Calculated properties

* La₂PI₂ (P3̄m1), two-dimensional structure, 1-layer-thick film: PBE+D3(BJ) work function 4.3 eV
* beta′-AuZn, (110) slab, 9.0 Å thin film: DFT-PBE work function 4.7 eV
* NbMoS4 (Cm), sheet, 1 layer: optB88-vdW work function 6.2 eV
* CaLaCd₂, (110)-cut slab, thickness ≈ 11 Å: DFT-PBE work function 2.3 eV
* Co₂NiSi₆ (I4/mmm), (100) slab, 3.8 Å thin film: r2SCAN+rVV10 work function 4.8 eV
* dicopper antimonide, (001)-cut slab, thickness ≈ 12 Å: optB88-vdW work function 4.7 eV
* NaCl-type yttrium arsenide, (001) slab, 17.2 Å thin film: WC (remark: doubtful) work function 4.1 eV
* HfZrTiSe₆, two-dimensional structure: DFT-PBEsol work function 5.3 eV